Calculations on ReSTe (P-6m2) (at 8 GPa) with r²SCAN yield a calculated electronic band gap of 0.00 eV.